NbNTe (P4/nmm, tetragonal) / HSE / calculated E_g 0.00 eV